First-principles data

Zr2GeS5Te (Cm) was studied in hybrid DFT (HSE06), where its calculated energy gap equals 1.45 eV.
Within PET-OMAD-S (machine-learned potential), MgIn2GeN4 (I-42m) (under biaxial strain of -1.5% in the (100) plane, other dimensions fixed) (remark: without LO-TO splitting) is found to have a highest phonon wavenumber at q = 0 (without LO–TO splitting) of 693 cm-1.
Within hybrid DFT (HSE06), MnFe7 (Fm-3m) (remark: without LO-TO splitting) is found to have a highest phonon wavenumber at q = 0 (without LO–TO splitting) of 312 cm-1.
VCr2Rh9 (P-3m1) was studied in PBEsol+DMFT, where its largest persistent d-electron local moment in the paramagnet equals 1.947 Bohr magnetons, its max. instantaneous d moment equals 2.809 Bohr magnetons and its quasi-particle mass in units of the bare band mass equals 2.497.
W2Nb (Cmmm) (in the W2Re lattice) was studied in PET-OMat-S (machine-learned potential), where its frequency of the lowest Γ-point optical mode (negative values denote imaginary frequencies) equals 130.3 cm-1.
Ruddlesden-Popper Sr3Fe2O6 was studied in PBEsol+U (remark: not the ground state; doubtful: so small a gap may close between the k-points), where its calculated energy gap equals 0.06 eV.
Ra3SrCa2Se3Te3 (Cm) was studied in hybrid DFT (HSE06), where its calculated energy gap equals 2.51 eV.
L12 CrPd3 (shear strain of +2.25% between the [110] and [001] directions) was studied in SevenNet-0 (machine-learned potential) (remark: not the ground state), where its frequency of the lowest Γ-point optical mode (negative values denote imaginary frequencies) equals 81.10 cm-1.